## CaRu2S5O in #8
SevenNet-0 (machine-learned potential) results
remark: doubtful: the cell and its end members may not have kept one structure
energy of mixing ΔE_mix (reference states: CaRu2O6 and CaRu2S6, both in space group P-31m): 89.79 meV per atom